DFT results

1. hexagonal Gd2O3 (P-3m1): DFT (r2SCAN) electron effective mass 2.40 m_e
2. LiHfO(PO$_4$) (C2/c): DFT (r2SCAN) electron effective mass 1.60 m_e
3. K$_2$LaBiS$_4$ (P2/m): r2SCAN+rVV10 electron effective mass 0.48 m_e
4. Gd$_2$V$_2$O$_7$ (C2): r2SCAN+U electron effective mass 5.10 m_e
5. GdCl$_2$ (R3m): r2SCAN+rVV10 electron effective mass 13.00 m_e
6. La4PrN5 (Immm): DFT (r2SCAN) electron effective mass 0.22 m_e
7. Ag$_3$CuF$_6$ (P2$_1$/c): DFT (r2SCAN) electron effective mass 5.70 m_e
8. PuBr$_2$Cl$_2$ (Cmmm): r2SCAN+rVV10 electron effective mass 4.20 m_e
9. C$_{20}$H$_{18}$O$_8$ (P-1): r2SCAN+rVV10 electron effective mass 1.40 m_e
10. GeF$_2$ (Pnma): r2SCAN+rVV10 electron effective mass 0.98 m_e
11. Ni$_2$Co$_3$Te$_3$O$_{16}$ (Cm): r2SCAN+U electron effective mass 1.60 m_e
12. Cm$_2$TeS$_2$ (P-3m1): r2SCAN+rVV10 electron effective mass 1.50 m_e
13. Rb5KBi2 (P-6m2): r2SCAN+rVV10 electron effective mass 0.12 m_e
14. MnICl (P21/c): r2SCAN+U+rVV10 electron effective mass 1.70 m_e
15. Rb$_2$GeCl$_6$ (Fm-3m): r2SCAN+rVV10 electron effective mass 0.53 m_e
16. Na$_3$Mg$_2$H$_7$ (I4/mmm): DFT (r2SCAN) electron effective mass 0.60 m_e
17. KCaDyCl$_6$ (P-31c): r2SCAN+rVV10 electron effective mass 3.40 m_e
18. Y2NICl2 (C2/m): r2SCAN+rVV10 electron effective mass 2.40 m_e
19. LaBi$_3$Ti$_3$O$_{12}$ (Pc): DFT (r2SCAN) electron effective mass 0.96 m_e
20. Zn2RhF8 (C2/m): DFT (r2SCAN) electron effective mass 22.00 m_e
21. NH3SO3 (Pbca): r2SCAN+rVV10 electron effective mass 0.54 m_e
22. C$_9$H$_9$N$_5$O (P-1): r2SCAN+rVV10 electron effective mass 3.70 m_e
23. Ba$_2$NpSnS$_6$ (P2$_1$/c): r2SCAN+rVV10 electron effective mass 3.80 m_e
24. NaPr3Ge4O13 (P-1): DFT (r2SCAN) electron effective mass 0.46 m_e
25. Cs$_3$As$_2$Br$_9$ (P-3m1): r2SCAN+rVV10 electron effective mass 0.38 m_e
26. AgZnCl$_3$ (C2/c): r2SCAN+rVV10 electron effective mass 0.35 m_e
27. NaLi$_2$PdCl$_6$ (P1): DFT (r2SCAN) electron effective mass 6.70 m_e
28. YMnF$_7$ (P2$_1$/c): r2SCAN+U electron effective mass 9.00 m_e
29. LiSH·H$_2$O (C2/m): r2SCAN+rVV10 electron effective mass 0.51 m_e
30. BeO (F-43m): DFT (r2SCAN) electron effective mass 0.48 m_e
31. Fe3Se4 (I41): DFT (r2SCAN) electron effective mass 3.20 m_e
32. Cs$_4$RbReO$_6$ (C2/m): DFT (r2SCAN) electron effective mass 0.93 m_e